First-principles data

Calculations on gaseous NbCl5(SMe2) (name: pentachloro(dimethyl sulfide)niobium) with ωB97X-D3(BJ) yield a Hirshfeld charge on the Nb atom of 0.67 e, a least positive Hirshfeld charge on one Cl atom of -0.20 e, a most positive Hirshfeld charge on one Cl atom of -0.13 e and a Hirshfeld charge on the dimethyl sulfide ligand of 0.23 e.